Calculated properties

Calculations on K3ReS4 (Cmc2_1, no. 36) with r²SCAN+rVV10 yield an energy separation to the next valence band of the same spin of 0.00 eV.
With r²SCAN+U, we obtain for RbK2Mn2F7 (I4/mmm) an energy separation to the next valence band of the same spin of 0.00 eV.
With r²SCAN+rVV10, we obtain for CsCrTe2 (R3m, no. 160) an energy separation to the next valence band of the same spin of 0.00 eV.
With r²SCAN+rVV10, we obtain for FeC6H2O4N2·2H2O (P-1, no. 2) an energy separation to the next valence band of the same spin of 1.05 eV.
With r²SCAN, we obtain for Li3GdAs2 (P-3m1, no. 164) an energy separation to the next valence band of the same spin of 0.08 eV.
Calculations on TlCrHfSe4 (P2/m, no. 10) with r²SCAN+rVV10 yield an energy separation to the next valence band of the same spin of 0.07 eV.
With r²SCAN+U, we obtain for Li3MnO2F2 (Cmmm, no. 65) an energy separation to the next valence band of the same spin of 0.27 eV.
Calculations on Li2V(AsO4)(CO3) (P2_1/m, no. 11) with r²SCAN yield an energy separation to the next valence band of the same spin of 0.15 eV.
Calculations on nickel fluosilicate (P-31c, no. 163) with r²SCAN+U yield an energy separation to the next valence band of the same spin of 0.00 eV.
With r²SCAN+rVV10, we obtain for CsRbTcI6 (P312) an energy separation to the next valence band of the same spin of 0.00 eV.
Calculations on GaAl2VO6 (R3, no. 146) with r²SCAN+U yield an energy separation to the next valence band of the same spin of 0.05 eV.
Calculations on KCrP2Se5S2 (C2, no. 5) with r²SCAN+rVV10 yield an energy separation to the next valence band of the same spin of 0.06 eV.
With r²SCAN, we obtain for Gd2Mo3O12 (P-421m) an energy separation to the next valence band of the same spin of 0.00 eV.
With r²SCAN+U, we obtain for RbK2UF6 (R3, no. 146) an energy separation to the next valence band of the same spin of 0.01 eV.
With r²SCAN+U, we obtain for Li4Mn(BO3)2 (Pnnm, no. 58) an energy separation to the next valence band of the same spin of 0.53 eV.
Calculations on Ca2Cu3O5 (Immm) with r²SCAN yield an energy separation to the next valence band of the same spin of 0.10 eV.
With r²SCAN, we obtain for Sr2YbRuO6 (P21/c) an energy separation to the next valence band of the same spin of 0.00 eV.
Calculations on C6H6CeNO8S (P-1, no. 2) with r²SCAN+rVV10 yield an energy separation to the next valence band of the same spin of 0.00 eV and a depth of the opposite-spin valence-band top below the VBM of 2.64 eV.
Calculations on Lu2MgFeO6 (P-1) with r²SCAN+U yield an energy separation to the next valence band of the same spin of 0.43 eV.
With r²SCAN+rVV10, we obtain for RbK2NpS4 (P2/m, no. 10) an energy separation to the next valence band of the same spin of 0.23 eV.
With r²SCAN, we obtain for NaPuO2(CO3) (P6_3/mmc, no. 194) an energy separation to the next valence band of the same spin of 0.00 eV.
With r²SCAN+U+rVV10, we obtain for NiS2O6 (R3, no. 146) an energy separation to the next valence band of the same spin of 0.03 eV.
With r²SCAN+U, we obtain for BaLa3Cr3TiO12 (P2/c) an energy separation to the next valence band of the same spin of 0.00 eV.
Calculations on Cu2MnSnTe3S (Cm, no. 8) with r²SCAN+rVV10 yield an energy separation to the next valence band of the same spin of 0.02 eV.
Calculations on Na2CeSbTe4 (P2/m) with r²SCAN+rVV10 yield an energy separation to the next valence band of the same spin of 0.59 eV and a depth of the opposite-spin valence-band top below the VBM of 0.60 eV.
With r²SCAN+rVV10, we obtain for Cs2Er2NpSe6 (C2/m, no. 12) an energy separation to the next valence band of the same spin of 0.01 eV.
With r²SCAN+U, we obtain for Ba3Mn2RuO9 (R3m, no. 160) an energy separation to the next valence band of the same spin of 0.52 eV.
With r²SCAN+U, we obtain for Li4MnGeO6 (C2, no. 5) an energy separation to the next valence band of the same spin of 0.12 eV.
Calculations on IrVI6 (P-31m) with r²SCAN+U+rVV10 yield an energy separation to the next valence band of the same spin of 0.00 eV.
With r²SCAN, we obtain for CuCmO2 (R-3m, no. 166) an energy separation to the next valence band of the same spin of 0.00 eV.
With r²SCAN+rVV10, we obtain for K2Li2NpSe4 (C2/m) an energy separation to the next valence band of the same spin of 0.08 eV.
With r²SCAN+U, we obtain for RbCeZn2Br8 (R-3, no. 148) an energy separation to the next valence band of the same spin of 0.27 eV and a depth of the opposite-spin valence-band top below the VBM of 0.27 eV.